Relaxed structures from a DFT study of SiHN(CH2CH(CH3)(O))(CH3)2 adsorbed on Ni(111)

They can include metastable forms and reference structures, such as a clean host or a free molecule. Learned potentials proposed many of the starting structures, and made any amorphous part.

A slab (C5H13NNi64OSi, net moment 38.4 μB), relaxed in rev-vdW-DF2 with the first 32 atoms held:
85
Lattice="9.8909 0 0 -4.9455 8.5658 0 0 0 25" pbc="T T F"
Ni 0 0 6
Ni 2.473 0 6
Ni 4.946 0 6
Ni 7.418 0 6
Ni -1.236 2.141 6
Ni 1.236 2.141 6
Ni 3.709 2.141 6
Ni 6.182 2.141 6
Ni -2.473 4.283 6
Ni 0 4.283 6
Ni 2.473 4.283 6
Ni 4.946 4.283 6
Ni -3.709 6.424 6
Ni -1.236 6.424 6
Ni 1.236 6.424 6
Ni 3.709 6.424 6
Ni 0 1.428 8.019
Ni 2.473 1.428 8.019
Ni 4.946 1.428 8.019
Ni 7.418 1.428 8.019
Ni -1.236 3.569 8.019
Ni 1.236 3.569 8.019
Ni 3.709 3.569 8.019
Ni 6.182 3.569 8.019
Ni -2.473 5.71 8.019
Ni 0 5.71 8.019
Ni 2.473 5.71 8.019
Ni 4.946 5.71 8.019
Ni -3.709 7.852 8.019
Ni -1.236 7.852 8.019
Ni 1.236 7.852 8.019
Ni 3.709 7.852 8.019
Ni 1.242 0.706 10.038
Ni 3.714 0.707 10.03
Ni 6.179 0.707 10.027
Ni 0.002 2.835 10.017
Ni 7.441 2.831 10.046
Ni 4.952 2.856 10.027
Ni -1.239 4.989 10.032
Ni 1.262 5.011 9.988
Ni 3.716 5.001 10.021
Ni 6.175 5.004 10.006
Ni 2.477 7.145 10.028
Ni 8.662 0.725 10.053
Ni 2.459 2.844 10.061
Ni -2.458 7.117 10.058
Ni -0.011 7.118 10.068
Ni 4.951 7.164 10.063
Ni 0.163 4.266 11.93
Ni 3.729 2.127 12.035
Ni 6.142 2.105 12.035
Ni 7.249 4.234 11.998
Ni 2.522 4.29 12.034
Ni 4.901 4.279 12.033
Ni 1.278 6.421 12.036
Ni 3.705 6.422 12.035
Ni 6.153 6.411 12.026
Ni -2.432 8.538 12.012
Ni 0.008 8.556 12.044
Ni 2.444 8.558 12.019
Ni 1.317 2.136 12.087
Ni 4.942 8.525 12.095
Ni 8.599 2.223 12.152
Ni -1.228 6.423 12.201
O 0.015 1.45 13.424
Si -1.2 4.588 13.513
H -1.3 6.218 13.864
C 0.033 1.472 14.846
H 1.114 3.335 14.844
H -3.915 8.132 14.905
H 2.136 0.956 15.026
H 8.954 1.07 15.196
H 7.382 2.569 15.173
C 1.156 0.565 15.348
C 0.269 2.885 15.394
N -0.861 3.897 15.36
H 0.486 5.476 15.785
C 7.754 3.328 15.874
H 7.009 4.132 15.931
C -0.438 5.053 16.201
H -1.222 5.82 16.182
H 1.137 0.479 16.446
H 0.543 2.789 16.46
H 7.918 2.89 16.873
H -0.266 4.712 17.235

A slab (C5H13NNi64OSi, net moment 38.6 μB), relaxed in rev-vdW-DF2 with the first 32 atoms held:
85
Lattice="9.8909 0 0 -4.9455 8.5658 0 0 0 25" pbc="T T F"
Ni 0 0 6
Ni 2.473 0 6
Ni 4.946 0 6
Ni 7.418 0 6
Ni -1.236 2.141 6
Ni 1.236 2.141 6
Ni 3.709 2.141 6
Ni 6.182 2.141 6
Ni -2.473 4.283 6
Ni 0 4.283 6
Ni 2.473 4.283 6
Ni 4.946 4.283 6
Ni -3.709 6.424 6
Ni -1.236 6.424 6
Ni 1.236 6.424 6
Ni 3.709 6.424 6
Ni 0 1.428 8.019
Ni 2.473 1.428 8.019
Ni 4.946 1.428 8.019
Ni 7.418 1.428 8.019
Ni -1.236 3.569 8.019
Ni 1.236 3.569 8.019
Ni 3.709 3.569 8.019
Ni 6.182 3.569 8.019
Ni -2.473 5.71 8.019
Ni 0 5.71 8.019
Ni 2.473 5.71 8.019
Ni 4.946 5.71 8.019
Ni -3.709 7.852 8.019
Ni -1.236 7.852 8.019
Ni 1.236 7.852 8.019
Ni 3.709 7.852 8.019
Ni 3.714 0.719 10.031
Ni 8.661 0.7 10.031
Ni 2.48 2.847 10.022
Ni 0.01 2.85 10.025
Ni 4.949 2.854 10.03
Ni 7.419 2.852 10.023
Ni -1.23 4.997 10.031
Ni 1.239 4.996 10.012
Ni 6.193 5.001 10.01
Ni -2.471 7.139 10.033
Ni 0.006 7.139 10.025
Ni 1.224 0.696 10.061
Ni 6.203 0.697 10.055
Ni 3.713 5.006 10.056
Ni 2.494 7.12 10.055
Ni 4.939 7.123 10.06
Ni 2.498 0.004 12.035
Ni 4.932 0.005 12.03
Ni 1.236 2.133 12.033
Ni 6.192 2.134 12.023
Ni -1.233 2.174 12.001
Ni 2.388 4.238 12.034
Ni -2.453 4.277 12.031
Ni -0.015 4.279 12.032
Ni 5.029 4.257 12.031
Ni -3.647 6.402 12.021
Ni -1.229 6.426 12.039
Ni 1.187 6.401 12.001
Ni 0.062 0.019 12.082
Ni 7.371 0.013 12.063
Ni 3.711 2.152 12.052
Ni 3.729 6.307 12.232
O 3.704 7.894 13.377
Si 3.665 4.462 13.762
H 1.691 7.038 14.47
H 4.046 3.479 14.844
C 3.617 7.911 14.807
H -0.803 1.437 14.865
H 0.893 4.922 14.876
H 7.336 1.128 14.955
C 2.482 6.984 15.242
H 4.594 7.552 15.18
C 8.323 0.769 15.29
N 2.84 5.546 15.43
C 1.586 4.802 15.721
H 1.818 3.735 15.843
H 2.048 7.337 16.196
H 4.74 5.848 16.339
H 8.373 0.817 16.389
H 1.128 5.192 16.647
C 3.767 5.4 16.578
H 3.916 4.335 16.786
H 3.341 5.896 17.467

A slab (C5H13NNi64OSi, net moment 38.6 μB), relaxed in rev-vdW-DF2 with the first 32 atoms held:
85
Lattice="9.8909 0 0 -4.9455 8.5658 0 0 0 25" pbc="T T F"
Ni 0 0 6
Ni 2.473 0 6
Ni 4.946 0 6
Ni 7.418 0 6
Ni -1.236 2.141 6
Ni 1.236 2.141 6
Ni 3.709 2.141 6
Ni 6.182 2.141 6
Ni -2.473 4.283 6
Ni 0 4.283 6
Ni 2.473 4.283 6
Ni 4.946 4.283 6
Ni -3.709 6.424 6
Ni -1.236 6.424 6
Ni 1.236 6.424 6
Ni 3.709 6.424 6
Ni 0 1.428 8.019
Ni 2.473 1.428 8.019
Ni 4.946 1.428 8.019
Ni 7.418 1.428 8.019
Ni -1.236 3.569 8.019
Ni 1.236 3.569 8.019
Ni 3.709 3.569 8.019
Ni 6.182 3.569 8.019
Ni -2.473 5.71 8.019
Ni 0 5.71 8.019
Ni 2.473 5.71 8.019
Ni 4.946 5.71 8.019
Ni -3.709 7.852 8.019
Ni -1.236 7.852 8.019
Ni 1.236 7.852 8.019
Ni 3.709 7.852 8.019
Ni 3.714 0.704 10.034
Ni 8.662 0.712 10.029
Ni 0.002 2.849 10.022
Ni 2.478 2.853 10.024
Ni 4.961 2.851 10.02
Ni 7.425 2.853 10.028
Ni 1.239 4.992 10.023
Ni 3.718 5 10.029
Ni 6.194 4.996 10.022
Ni -2.468 7.133 10.043
Ni -0.002 7.132 10.036
Ni 2.481 7.137 10.029
Ni 4.95 7.137 10.031
Ni 1.258 0.697 10.063
Ni 6.174 0.703 10.062
Ni -1.237 5.01 10.062
Ni 9.88 0.006 12.039
Ni -1.221 2.129 12.034
Ni 6.201 2.136 12.036
Ni 1.237 2.152 12.03
Ni 3.715 2.18 11.998
Ni 0.031 4.257 12.017
Ni 2.483 4.279 12.03
Ni 4.939 4.269 12.026
Ni 1.282 6.396 12.009
Ni 3.709 6.426 12.042
Ni 2.496 8.561 12.034
Ni 2.433 0.036 12.094
Ni 5.002 0.017 12.074
Ni -2.435 4.226 12.087
Ni -1.217 6.364 12.083
Ni 6.145 6.449 12.066
O -1.219 7.865 13.395
Si 6.342 5.083 13.765
H -0.46 5.399 14.392
H 4.612 1.401 14.708
H 5.372 4.599 14.814
C -1.116 7.96 14.817
H 2.853 1.329 14.976
H -0.143 7.517 15.099
H -3.218 7.614 15.144
C 3.814 0.86 15.24
H -1.077 4.009 15.302
C -0.959 5.101 15.326
N -2.305 5.719 15.412
C -2.255 7.224 15.517
H -0.346 5.393 16.196
H 3.983 0.958 16.325
H 6.791 4.126 16.561
C -2.969 5.212 16.638
H -2.174 7.47 16.591
H 5.936 5.68 16.746
H -2.348 5.449 17.519

A slab (C5H13NNi64OSi, net moment 38.5 μB), relaxed in rev-vdW-DF2 with the first 32 atoms held:
85
Lattice="9.8909 0 0 -4.9455 8.5658 0 0 0 25" pbc="T T F"
Ni 0 0 6
Ni 2.473 0 6
Ni 4.946 0 6
Ni 7.418 0 6
Ni -1.236 2.141 6
Ni 1.236 2.141 6
Ni 3.709 2.141 6
Ni 6.182 2.141 6
Ni -2.473 4.283 6
Ni 0 4.283 6
Ni 2.473 4.283 6
Ni 4.946 4.283 6
Ni -3.709 6.424 6
Ni -1.236 6.424 6
Ni 1.236 6.424 6
Ni 3.709 6.424 6
Ni 0 1.428 8.019
Ni 2.473 1.428 8.019
Ni 4.946 1.428 8.019
Ni 7.418 1.428 8.019
Ni -1.236 3.569 8.019
Ni 1.236 3.569 8.019
Ni 3.709 3.569 8.019
Ni 6.182 3.569 8.019
Ni -2.473 5.71 8.019
Ni 0 5.71 8.019
Ni 2.473 5.71 8.019
Ni 4.946 5.71 8.019
Ni -3.709 7.852 8.019
Ni -1.236 7.852 8.019
Ni 1.236 7.852 8.019
Ni 3.709 7.852 8.019
Ni 1.246 0.706 10.033
Ni 6.189 0.711 10.025
Ni 4.954 2.85 10.024
Ni 0.001 2.855 10.03
Ni 2.481 2.851 10.024
Ni 7.423 2.853 10.029
Ni -1.23 4.995 10.035
Ni 1.237 4.994 10.03
Ni 3.715 4.994 10.026
Ni -2.465 7.133 10.04
Ni 0 7.139 10.025
Ni 2.474 7.143 10.023
Ni 4.955 7.138 10.035
Ni 3.704 0.699 10.053
Ni 8.674 0.702 10.064
Ni 6.191 5.011 10.059
Ni 7.417 0.008 12.036
Ni 6.189 2.15 12.033
Ni -1.24 2.153 12.034
Ni 1.244 2.182 12.007
Ni 3.72 2.165 12.023
Ni 0.006 4.269 12.043
Ni 2.479 4.281 12.033
Ni 4.941 4.265 12.032
Ni 7.425 4.256 12.038
Ni 1.255 6.414 12.031
Ni 3.676 6.402 12.005
Ni 2.528 0.027 12.063
Ni 9.849 0.033 12.083
Ni 4.982 0.051 12.071
Ni -1.23 6.366 12.085
Ni 6.174 6.355 12.077
O -3.697 7.837 13.362
Si -0.144 7.248 13.769
H 2.532 1.023 14.469
H 0.78 6.727 14.847
C -3.596 7.827 14.797
H 4.743 1.48 14.913
H 4.164 7.552 14.992
H -0.252 0.682 15.127
H -3.346 6.789 15.08
C 2.454 0.228 15.233
N -1.127 8.208 15.421
C 4.948 8.21 15.395
C 4.742 0.763 15.746
H 5.758 0.369 15.879
H 2.18 0.704 16.193
H -1.738 6.367 16.294
H 4.969 8.114 16.493
C -1.142 7.251 16.553
H 4.412 1.259 16.675
H -0.117 6.929 16.765
H -1.571 7.736 17.447

A slab (C5H13NNi64OSi, net moment 38.5 μB), relaxed in rev-vdW-DF2 with the first 32 atoms held:
85
Lattice="9.8909 0 0 -4.9455 8.5658 0 0 0 25" pbc="T T F"
Ni 0 0 6
Ni 2.473 0 6
Ni 4.946 0 6
Ni 7.418 0 6
Ni -1.236 2.141 6
Ni 1.236 2.141 6
Ni 3.709 2.141 6
Ni 6.182 2.141 6
Ni -2.473 4.283 6
Ni 0 4.283 6
Ni 2.473 4.283 6
Ni 4.946 4.283 6
Ni -3.709 6.424 6
Ni -1.236 6.424 6
Ni 1.236 6.424 6
Ni 3.709 6.424 6
Ni 0 1.428 8.019
Ni 2.473 1.428 8.019
Ni 4.946 1.428 8.019
Ni 7.418 1.428 8.019
Ni -1.236 3.569 8.019
Ni 1.236 3.569 8.019
Ni 3.709 3.569 8.019
Ni 6.182 3.569 8.019
Ni -2.473 5.71 8.019
Ni 0 5.71 8.019
Ni 2.473 5.71 8.019
Ni 4.946 5.71 8.019
Ni -3.709 7.852 8.019
Ni -1.236 7.852 8.019
Ni 1.236 7.852 8.019
Ni 3.709 7.852 8.019
Ni 1.246 0.709 10.028
Ni 3.719 0.693 10.006
Ni 8.659 0.71 10.031
Ni -0.001 2.847 10.027
Ni 4.944 2.848 10.033
Ni 2.47 2.876 10.044
Ni -1.222 4.989 10.026
Ni 3.696 4.999 10.016
Ni 6.213 5.001 9.989
Ni -2.459 7.133 10.022
Ni 2.476 7.139 10.039
Ni 6.178 0.73 10.06
Ni 7.402 2.845 10.066
Ni 1.255 4.989 10.051
Ni 0.032 7.122 10.063
Ni 4.936 7.119 10.062
Ni 5.018 4.417 11.93
Ni 0.005 0.009 12.037
Ni 7.423 0.036 12.019
Ni 3.591 2.004 11.998
Ni -1.231 2.137 12.045
Ni 1.192 2.113 12.034
Ni -2.445 4.307 12.028
Ni -0.014 4.253 12.015
Ni -3.667 6.449 12.033
Ni -1.232 6.412 12.032
Ni -2.492 8.517 12.037
Ni -0.015 8.536 12.027
Ni 2.519 4.184 12.137
Ni 1.212 6.428 12.095
Ni 3.753 6.477 12.087
Ni 6.197 2.141 12.208
O 2.515 5.696 13.435
Si 4.608 3.075 13.512
H 6.005 2.267 13.9
H 2.092 3.606 14.936
C 2.571 5.705 14.862
H 1.061 7.236 14.953
H 5.339 5.424 15.102
H 0.42 5.59 15.144
H 3.394 6.381 15.16
N 4.165 3.67 15.352
C 2.789 4.301 15.437
C 1.256 6.256 15.412
H 3.363 1.765 15.816
H 6.187 4.043 15.835
C 5.238 4.594 15.815
H 5.117 1.938 16.121
C 4.143 2.439 16.195
H 2.549 4.334 16.515
H 1.298 6.371 16.508
H 4.995 4.969 16.823
H 3.935 2.712 17.242
